[r2SCAN] Fe15Pd44B (P4/m): net spin moment = 1.10 μ_B/atom
[r2SCAN] Mn5 O4 (#8): net spin moment = 0.56 μ_B/atom
[r2SCAN] Ge3 O8 Si1 (#152): net spin moment = 0.00 μ_B/atom
[r2SCAN] Ce1 Sb2 U1 (#123) (remark: the magnetic order is undecided): net spin moment = 0.97 μ_B/atom